{"compound": "Ca2SbTaO6", "space_group": "P4/mmm", "method": "MACE-MPA-0 (machine-learned potential)", "lowest optical phonon at the zone centre (negative if imaginary) [cm⁻¹]": -173.3}
{"compound": "corundum-type In2O3", "space_group": "R-3c", "system": "+2% biaxial strain in the (0001) plane, other dimensions held", "method": "PET-OMAD-S (machine-learned potential)", "lowest optical phonon at the zone centre (negative if imaginary) [cm⁻¹]": 116.1}
{"compound": "ordered Ga0.75Al0.25P", "space_group": "P3m1", "method": "GGA-PBEsol", "lowest optical phonon at the zone centre (negative if imaginary) [cm⁻¹]": 61.14, "mean electronic relative permittivity": 9.914, "long-wavelength refractive index (mean over directions)": 3.149}
{"compound": "ordered Si0.5Ge0.5", "space_group": "P1", "method": "Tersoff (force field)", "lowest optical phonon at the zone centre (negative if imaginary) [cm⁻¹]": 86.57}
{"compound": "Na2O", "space_group": "Fm-3m", "system": "+2.4% biaxial strain in the (110) plane", "method": "GGA-PBEsol", "lowest optical phonon at the zone centre (negative if imaginary) [cm⁻¹]": 221.8, "mean electronic relative permittivity": 3.301, "long-wavelength refractive index (mean over directions)": 1.817}
{"compound": "ordered Ge0.1Si0.9", "space_group": "R3m", "method": "MACE-MPA-0 (machine-learned potential)", "lowest optical phonon at the zone centre (negative if imaginary) [cm⁻¹]": 69.16}
{"compound": "Bi4AsO4I", "space_group": "C2/m", "method": "SevenNet-0 (machine-learned potential)", "lowest optical phonon at the zone centre (negative if imaginary) [cm⁻¹]": -61.52}
{"compound": "Hf2ZrCAs", "space_group": "R3m", "method": "PET-MAD-S 1.6 (machine-learned potential)", "lowest optical phonon at the zone centre (negative if imaginary) [cm⁻¹]": 68.33}
{"compound": "CaCrO4", "space_group": "I41/amd", "system": "-1.5% biaxial strain in the (001) plane", "method": "GGA-PBE", "lowest optical phonon at the zone centre (negative if imaginary) [cm⁻¹]": 64.56, "mean electronic relative permittivity": 3.616, "long-wavelength refractive index (mean over directions)": 1.901, "birefringence (extraordinary less ordinary index)": 0.108}
{"compound": "O6PbSn2Sr", "space_group": "P4/mmm", "method": "MACE-MPA-0 (machine-learned potential)", "lowest optical phonon at the zone centre (negative if imaginary) [cm⁻¹]": -95.82}
{"compound": "CaCo10Zr", "space_group": "P6/mmm", "method": "PET-OMat-S (machine-learned potential)", "lowest optical phonon at the zone centre (negative if imaginary) [cm⁻¹]": 21.13}
{"compound": "NbRe", "space_group": "Cmmm", "method": "r²SCAN", "lowest optical phonon at the zone centre (negative if imaginary) [cm⁻¹]": 152.6}
{"compound": "Cd5Pb3Te8", "space_group": "Cm", "method": "PET-OMAD-S (machine-learned potential)", "lowest optical phonon at the zone centre (negative if imaginary) [cm⁻¹]": 12.80}
{"compound": "SnGe3", "space_group": "P-6m2", "method": "GGA-PBEsol", "lowest optical phonon at the zone centre (negative if imaginary) [cm⁻¹]": 34.88}
{"compound": "Fe3Si", "space_group": "Pm-3m", "method": "GGA-PBE", "lowest optical phonon at the zone centre (negative if imaginary) [cm⁻¹]": 209.5}
{"compound": "FeNi2Cu", "space_group": "R3m", "method": "EAM (force field)", "lowest optical phonon at the zone centre (negative if imaginary) [cm⁻¹]": 82.95}
{"compound": "AlBN2", "space_group": "P3m1", "system": "under 4 GPa pressure", "method": "GGA-PBEsol", "lowest optical phonon at the zone centre (negative if imaginary) [cm⁻¹]": 301.2, "mean electronic relative permittivity": 4.916}
{"compound": "Co3PdSi4", "space_group": "R3", "method": "PET-OMat-S (machine-learned potential)", "lowest optical phonon at the zone centre (negative if imaginary) [cm⁻¹]": 128.8}
{"compound": "Cl2Mg", "system": "freestanding sheet", "method": "GGA-PBEsol", "lowest optical phonon at the zone centre (negative if imaginary) [cm⁻¹]": 154.6}
{"compound": "ordered Hf0.5Zr0.5C", "space_group": "R-3m", "system": "(0001)-plane biaxial strain: -2%", "method": "GGA-PBEsol", "lowest optical phonon at the zone centre (negative if imaginary) [cm⁻¹]": 171.0}
{"compound": "ordered Sn0.75Si0.25", "space_group": "P6_3mc", "method": "GGA-PBE", "lowest optical phonon at the zone centre (negative if imaginary) [cm⁻¹]": 28.97}
{"compound": "hexagonal BN", "system": "+2% [1-100] uniaxial strain", "method": "rev-vdW-DF2", "lowest optical phonon at the zone centre (negative if imaginary) [cm⁻¹]": 34.34}
{"compound": "CaSb2Sn2", "space_group": "P-3m1", "method": "GGA-PBE", "lowest optical phonon at the zone centre (negative if imaginary) [cm⁻¹]": 35.49}
{"compound": "SnSi2Ge3", "space_group": "I-4m2", "system": "+3% biaxial strain in the (001) plane, other dimensions held", "method": "GGA-PBEsol", "lowest optical phonon at the zone centre (negative if imaginary) [cm⁻¹]": 62.86}
{"compound": "Ga2SeS", "system": "sheet", "method": "GGA-PBE", "lowest optical phonon at the zone centre (negative if imaginary) [cm⁻¹]": 61.26}
{"compound": "BiCd2", "space_group": "Fmmm", "method": "MACE-MPA-0 (machine-learned potential)", "remark": "doubtful: it relaxed to a cell whose proportions differ from the given one's by over 8%", "lowest optical phonon at the zone centre (negative if imaginary) [cm⁻¹]": -34.93}
{"compound": "O5Ta2", "space_group": "Cmmm", "system": "(100)-plane biaxial strain: -1%", "experiment": "unstrained O5Ta2 (phase not stated): electronic permittivity 4.84 (from refractive index squared), refractive index 2.28 (at 400 nm)", "method": "GGA-PBEsol", "lowest optical phonon at the zone centre (negative if imaginary) [cm⁻¹]": -76.62, "mean electronic relative permittivity": 5.450, "long-wavelength refractive index (mean over directions)": 2.334}
{"compound": "HfN5Nb2Ta2", "space_group": "I4/mmm", "method": "PET-OMAD-S (machine-learned potential)", "lowest optical phonon at the zone centre (negative if imaginary) [cm⁻¹]": 71.36}
{"compound": "CuMn2InTe4", "space_group": "I-42m", "method": "MACE-MPA-0 (machine-learned potential)", "lowest optical phonon at the zone centre (negative if imaginary) [cm⁻¹]": 51.05}
{"compound": "ordered Cd0.5Zn0.5Se", "space_group": "P3m1", "method": "GGA-PBE", "lowest optical phonon at the zone centre (negative if imaginary) [cm⁻¹]": 41.40}
{"compound": "GeO6Ti2", "space_group": "C222", "method": "SevenNet-l3i5 (machine-learned potential)", "lowest optical phonon at the zone centre (negative if imaginary) [cm⁻¹]": -31.90}
{"compound": "Al2BiLaO6", "space_group": "P4/mmm", "method": "GGA-PBE", "lowest optical phonon at the zone centre (negative if imaginary) [cm⁻¹]": -118.9}